Computed values

We ran LDA on tetragonal oxygen [P4₂/mnm] and found that its V/N is 15 Å³/atom.

We ran BLYP+D3 on tetragonal K₂MgGeS₄ [I4̄2m] (remark: without LO-TO splitting) and found that its highest Γ-point phonon frequency is 377 cm^-1.